Simulation summary

* alpha-quartz SiO₂(0001) surface, d_slab = 9.1 Å: HSE06@PBE ionization potential 9.76 eV; vs experiment: SiO2 (amorphous): ionisation energy 9.4 eV
* AlGaPAs (space group Pmc21), (010) surface, 13.6 Å film: MS2 ionization potential 5.41 eV
* CaFCl(11-20) surface (space group P6₃/mmc), d_slab = 3.9 Å: HSE06@PBE ionization potential 9.20 eV
* Mo₃Se₂S₄, freestanding sheet: r2SCAN+rVV10 ionization potential 5.92 eV